DFT results

V_O + H near the interface of a-Al2O3 on a-InGa3Zn2O8, 4.9 Å into the amorphous InGa3Zn2O8 from interface 1 by DFT-HSE06 (remark: one site in one model; the glass itself may hold the carrier; the passivant doesn't stay bonded at the defect; includes a wider rearrangement of the stack; its depth differs with its charge; this method missed its lab check) → (+3/+1) charge transition level above the a-InGa3Zn2O8 VBM 2.78 eV
V_O + N near the interface of a-HfO2 on a-InGa3Zn2O8, 2.5 Å into the amorphous InGa3Zn2O8 from interface 1 by TASK (remark: one site in one model; a metastable level in HSE06; includes a wider rearrangement of the stack; its depth differs with its charge; the same calculation in HSE06 missed its lab check) → (+4/+3) charge transition level above the a-InGa3Zn2O8 VBM 1.49 eV